PBEsol predicts that the (0001) facet of nickel disilicide (space group P-3m1) (21.2 Å slab) has a work function of 5.41 eV. When NiSi2 (Fm-3m) is measured, the work function is 5.03 eV.

r2SCAN predicts that gallium substituting for silicon in α-strontium disilicide (site fraction 1/16) (remark: doubtful) has a substitution energy of -0.33 eV.

PBE gives a neutral Nb-on-Co antisite in TiNbCo4 (space group F-43m) (24-atom cell) a density of states within about 0.4 eV of the Fermi level of 1.419 states/eV per atom and a largest spin moment on one atom of 0.001 μB.

r2SCAN predicts that an atomically thin sheet of tin copper oxide (SnCuO2) (space group P4mm) (number of layers: 4) (remark: doubtful: the k-mesh, or the interpolation on it, may be too coarse) has a work function of 5.10 eV.